Calculated properties

Formula & Space group & System & Method & Remark & Result \\
\hline
orthorhombic AlZnGd$_4$ & Pmc2$_1$, orthorhombic & - & DFT-PBE & - & calculated density 7.43 g/cc; E$_{hull}$ (compound itself excluded from the hull) 13 meV/atom; cohesive energy 3.46 eV per atom; density of states at the Fermi energy 1.17 per eV per atom \\
KBi3O4F2 & Cm & - & DFT (r2SCAN) & - & formation enthalpy -1.75 eV per atom \\
ThSbF & P4/nmm & - & hybrid DFT (HSE06) & - & calculated band gap 0.00 eV \\
rhombohedral Bi$_7$O$_{12}$ & R$\bar{3}$, rhombohedral & - & DFT (r2SCAN) & - & average volume per atom 15.7 Å³ per atom \\
rhombohedral Lu$_2$NaRbO$_4$ & R$\bar{3}$m, rhombohedral & - & r2SCAN+rVV10 & - & calculated density 7.47 g/cc; E$_{hull}$ (compound itself excluded from the hull) 6 meV/atom; cohesive energy 5.85 eV per atom \\
GdSc2 & P6/mmm & - & DFT-PBE & - & average volume per atom 27.0 Å³ per atom \\
Mg2ScTaO6 & R3 & - & DFT (r2SCAN) & - & calculated density 5.58 g/cc; E$_{hull}$ (compound itself excluded from the hull) 17 meV/atom; cohesive energy 6.52 eV per atom \\
LiYb2AlSn2 & P-6m2 & - & DFT (r2SCAN) & - & average volume per atom 23.2 Å³ per atom \\
tetragonal calcium hydride iodide (CaHI) & P4/nmm, tetragonal & - & DFT (r2SCAN) & - & r2SCAN-calculated ε$_{inf}$ 4.18 \\
tetragonal AuClF & I$\bar{4}$2d, tetragonal & - & hybrid DFT (HSE06) & - & calculated minimum direct band gap 2.49 eV \\
Fe$_4$CeSb$_{12}$ skutterudite & - & - & DFT (r2SCAN) & - & maximum local magnetic moment 1.18 Bohr magnetons; J$_s$ 0.00 T; abs(P(E$_F$)) 100 % \\
rhombohedral Ga$_6$Zn$_3$Cu$_4$ & R3, rhombohedral & spin polarization neglected & DFT (r2SCAN) & - & calculated density 7.55 g/cc; cohesive energy 2.80 eV per atom; density of states at the Fermi energy 0.286 per eV per atom \\
cubic InSr$_3$O & Pm$\bar{3}$m, cubic & - & DFT-PBE & - & average volume per atom 28.6 Å³ per atom \\
monoclinic CoCuBaO$_3$ & C2/c, monoclinic & - & DFT (r2SCAN) & - & average volume per atom 14.8 Å³ per atom \\
Ni3MnCl8 & R-3m & - & r2SCAN+U & the magnetic order is undecided & maximum local magnetic moment 4.47 Bohr magnetons; J$_s$ 0.00 T; energy gain of the FM state over the most stable alternative spin configuration 0.0 meV per magnetic atom \\
hexagonal Nb$_2$CuNaS$_4$ & P6$_3$mc, hexagonal & - & DFT (r2SCAN) & - & net magnetic moment μ 0.00 μB/atom \\